Within r2SCAN+rVV10, a loss peak (mostly the Ge-H stretch of GeH bonded to three Ge) in the infrared difference spectrum (after less before, reacting groups only, field normal to the surface, 20 cm-1 line width) of the step Ge-H* + SiMe3(NMe2) → Ge-SiMe3* + HNMe2 on Ge(111) with a full monolayer of H in on-top sites (1.2 nm² cell) (remark: the product may have lower forms) is found to have a harmonic wavenumber of 2050 cm-1.

The band of the Hf-O stretch of O bonded to Hf and two Zn (mixed with the Zn-O stretch of O bonded to Hf and two Zn; skeletal bend at Zn bonded to four O; one mode per cell) at the reacting site after the step O-HfCl3* + H2O → O-HfCl2(OH)* + HCl (earlier: HfCl4 binds at O-H and loses Cl as HCl) on amorphous InGaZnO4 with 6.9 OH per nm² (1.2 nm² cell) was studied in PBEsol (remark: such values missed their lab check in r2SCAN+rVV10; one small patch, and a learned potential made the glass; other bonds also changed, which the equation doesn't show; the product may have lower forms), where its harmonic wavenumber equals 751 cm-1.

Within PBEsol, the band of the twist of CH2 bonded to C and N (2 modes per cell) at the reacting site after the step O-H* + SiMe3(NEt2) → O-SiMe2(NEt2)* + CH4 on SiO₂(101) (α-cristobalite, 4.9 single silanols/nm²) (1.6 nm² cell) (remark: such values missed their lab check in r2SCAN+rVV10; the product may have lower forms) is found to have a harmonic wavenumber (intensity-weighted mean) of 1274 cm-1.

The band of the scissor of CH2 bonded to three Mo (one mode per cell) at the reacting site after the step Me* → CH2* + H* (earlier: Me is adsorbed alone) on bare Mo(110) (1.1 nm² cell) was studied in rev-vdW-DF2 (remark: such values missed their lab check in r2SCAN+rVV10; the product may have lower forms), where its harmonic wavenumber equals 1392 cm-1.

Within r2SCAN+rVV10, the band of the umbrella of CH3 bonded to Ge (one mode per cell) at the reacting site before the step CH3* + H* → CH4(g) (at two bonded surface atoms (Ge-CH3 and Ge-H)) on Si(110) with adsorbed H covering the rest of the surface (1.3 nm² cell) is found to have a harmonic wavenumber of 1230 cm-1 and a harmonic wavenumber with D in place of H of 947 cm-1.

A vacancy of O next to interstitial H in wurtzite BeO (space group P63mc) (charge +1, C3v symmetry, local vibrational mode: the 2nd highest of 2) was studied in HSE06 at r2SCAN's lattice (remark: the H fills the vacancy; may lie within the host's longitudinal optical band), where its harmonic wavenumber equals 1111 cm-1.

A nearest-neighbor Al_{Zn}–Ag_{Zn} pair in wurtzite OZn (charge +1, C1 symmetry, local vibrational mode: the highest of 8, mainly a stretch of O-Al) was studied in HSE06 at r2SCAN's lattice (remark: its lab check passed, but had no case like this), where its harmonic wavenumber equals 752 cm-1.

The band of the C-H stretch of CH3 bonded to three Ru (the higher in wavenumber of 2 such; one mode per cell) at the reacting site after the step AlMe3 → AlMe2* + Me* on Ru(0001) covered by a quarter monolayer of hcp-hollow O in a (2×2) structure (1.0 nm² cell) was studied in PBEsol (remark: such values missed their lab check in r2SCAN+rVV10; the product may have lower forms), where its harmonic wavenumber equals 2899 cm-1.

Within PBEsol, the band of the bend of CH bonded to two C and Ru (mixed with the C-C stretch of CH bonded to two C and Ru; the highest in wavenumber of 6 such; 2 modes per cell) at the reacting site after the step RuCp2 → Ru(C5H5)* + C5H5* on iridium(111) carrying a quarter monolayer of oxygen in fcc hollows, (2×2) (1.0 nm² cell) (remark: such values missed their lab check in r2SCAN+rVV10; the product may have lower forms) is found to have a harmonic wavenumber (intensity-weighted mean) of 1393 cm-1.

The band of the bend of OH bonded to two Hf (the lower in wavenumber of 2 such; 3 modes per cell) at the reacting site before the step N-H* + MoO2Cl2 → N-MoO2Cl* + HCl on aminated monoclinic HfO₂(001) with 3.8 bridging NH₂ and 3.8 bridging OH per nm² (1.1 nm² cell) was studied in r2SCAN+rVV10 (remark: such values missed their lab check in r2SCAN+rVV10), where its harmonic wavenumber (intensity-weighted mean) equals 844 cm-1 and its harmonic wavenumber with D in place of H equals 614 cm-1.

A nearest-neighbor V_{P}–N_{P} pair in zinc-blende InP (space group F4̄3m) (charge -1, C1 symmetry, local vibrational mode: the 3rd highest of 3) was studied in HSE06 at r2SCAN's lattice, where its harmonic wavenumber (64-site cell, one k-point) equals 397 cm-1.

Within rev-vdW-DF2, the band of the rock of NH2 bonded to Al (mixed with the wag of NH2 bonded to Al and Hf; the higher in wavenumber of 2 such; 2 modes per cell) at the reacting site before the step N-H* + N-Hf(NH2)3* → (N)2Hf(NH2)2* + NH3 (earlier: HfCl4 binds at N-H and loses Cl as HCl, then NH3 replaces the grafted group's Cl with NH2, releasing HCl (three times)) on AlN(101̄0) with all Al on-top sites singly occupied by NH₂ and all N on-top sites by H (0.9 nm² cell) is found to have a harmonic wavenumber (intensity-weighted mean) of 788 cm-1.